r2SCAN gives the (100) surface of rock-salt ZrN (space group Fm-3m) an E_vac − E_F of 2.2 eV. In the lab, ZrN (Fm-3m) shows a work function of 3.9 eV.